Calculated properties

* Si on the Ga site at the 180° domain boundary on the (11-20) plane in wurtzite GaN, the armchair inversion boundary, charge +1, one defect per 114 Å² of wall, wall moving held flat: r2SCAN+rVV10 (remark: not checked against measurements; uncorrected for its images' field, which can attract the wall) barrier for the wall to step through the defect (easier direction) 2.807 eV, barrier for the wall to step through the defect (harder direction) 2.807 eV, highest overall climb for the wall to pass the defect (easier direction) 2.807 eV, highest overall climb for the wall to pass the defect (harder direction) 2.807 eV
* Sr in place of Zr at the 180° domain wall on (010) in polar orthorhombic (Pca21) ZrO2, with the tetragonal pattern kept and the polar layers in register, charge -2, defect at (0, 0, 0) of the non-polar parent's cell, one defect per 54 Å² of wall, wall moving with oxygen staying in its cation tetrahedron: LDA on r2SCAN+rVV10 geometries (remark: not checked against measurements; the periodic cell distorts the wall's potential step; the wall slides freely from some places; uncorrected for its images' field, which can attract the wall; may be far too low, as this method favours a form midway through the step) barrier for the wall to step through the defect (easier direction) 0.069 eV, barrier for the wall to step through the defect (harder direction) 0.158 eV
* Pb in place of Ba at the 180° domain wall on (100) in tetragonal BaTiO3, with a and b clamped to SrTiO3, charge 0, defect at (0, 0, 0) of the non-polar parent's cell, one defect per 65 Å² of wall, wall moving held flat: r2SCAN on r2SCAN+rVV10 geometries (remark: not checked against measurements; the defect partly reverses its neighbours) barrier for the wall to step through the defect (easier direction) 0.282 eV, barrier for the wall to step through the defect (harder direction) 0.405 eV, highest overall climb for the wall to pass the defect (easier direction) 0.405 eV, highest overall climb for the wall to pass the defect (harder direction) 0.405 eV